Simulation summary

[r²SCAN] YAgSe2 [P-421m], (100) surface plane, d_slab = 9.9 Å: ionization potential (IP) = 6.19 eV